compound	symmetry	theory	formation energy per atom [eV/atom]
Mg3CdSnSiO8	R3m	PBEsol	-2.25